First-principles data

Within optB88-vdW, WMoTe4 (P2_1/m) (+2.25% shear strain between [100] and [010]) is found to have a calculated E_gap of 0.00 eV. Within PET-OMAD-S (machine-learned potential), Cu3Pt (Pm-3m) is found to have a longitudinal wave speed c_L in a polycrystal of 4.509 km/s, a polycrystalline transverse sound velocity of 2.144 km/s and a Debye temperature (elastic) of 310.9 K. Ga3B3N5As (Cm) (+2.4% uniaxial strain along [100], other dimensions held) was studied in PBEsol (remark: doubtful: the gap is so narrow that the bands may be inverted), where its conduction-band effective mass equals 0.37 m_e. Within MACE-MPA-0+D3(BJ) (machine-learned potential), BaAl2TiO6 (P4/mmm) (remark: without LO-TO splitting) is found to have a maximum zone-center phonon frequency (no LO-TO splitting) of 923 1/cm.